{"formula": "amorphous InGaZnO4 cooled from the melt at 270 K/ps", "case": "O atom (bonded to 1 In, 1 Ga and 2 Zn; 3.42 Å from the defect) at interstitial H (charge +1; as a hydroxyl; nearest metals Zn at 2.6 Å, Zn at 2.6 Å, Zn at 2.7 Å, In at 2.9 Å and Ga at 3.1 Å)", "xc": "HSE06 on r2SCAN geometries", "remark": "such values missed their lab check; a learned potential made the glass", "¹⁷O QCC (C_Q) [MHz]": -3.49}